Simulation summary

trigonal tantalum tungsten nitride TaWN (P3m1) was studied in DFT (PBEsol), where its mean atomic volume equals 13 A^3/atom. Within SevenNet-0 (machine-learned potential), monoclinic Nb4Pt intermetallic (C2/m) is found to have a mean atomic volume of 18 A^3/atom.